| Formula | Theory | Remark | Hopping rate per path in the second easiest direction at 25 °C [s⁻¹] | Hopping rate per path in the second easiest direction at 100 °C [s⁻¹] | Hopping rate per path in the second easiest direction at 250 °C [s⁻¹] | Hopping rate per path in the second easiest direction at 400 °C [s⁻¹] |
|---|---|---|---|---|---|---|
| a single B adatom on W(211) | transition-state theory on PBEsol | the same calculation in r2SCAN+rVV10 missed its lab check on barriers; the saddle lies beneath the surface; the prefactor is assumed, and may be tenfold off | 5.9e-14 | 1.1e-08 | 0.012 | 28 |
| Si_1 on clean NiAl(110) | transition-state theory on RPBE with r2SCAN+rVV10's prefactor | the same calculation in r2SCAN+rVV10 missed its lab check on barriers | 380 | 40000 | 8.2e+06 | 1.5e+08 |
| Co/Cu(110) (single adatom, 3% biaxial compression) | transition-state theory on r2SCAN+rVV10 | not checked against measurements | 7.6e-11 | 2.9e-06 | 0.49 | 380 |